## PtTe2, 2D sheet
WC results
IP: 4.8 eV

## BeNd3CrS7 [P63]
PBE results
formation energy per atom: -1.9 eV per atom

## ordered Ta0.5Nb0.5N [No. 187], (0001) biaxial strain, ε = -1%
LAK results
density of states within about 0.2 eV of the Fermi energy: 0.149 states/eV per atom

## PbHgTe2 [No. 160], (0001) biaxial strain, ε = +2.4%
LDA results
harmonic mean of the directional hole effective masses: 0.433 m_e

## SnSb2Te4, 2D sheet, isotropic in-plane strain of +1.2%
PBEsol results
IP: 5.1 eV

## BaC2 [No. 191]
LDA results
remark: doubtful
density of states within about 0.2 eV of the Fermi energy: 0.227 states/eV per atom

## ZrSiC2 [No. 186]
r²SCAN results
lowest optical phonon frequency at Γ (imaginary shown as negative): 49.56 cm-1

## L10 NiPt [P4/mmm]
BLYP results
remark: without LO-TO splitting
maximum zone-center phonon frequency (no LO-TO splitting): 226 cm-1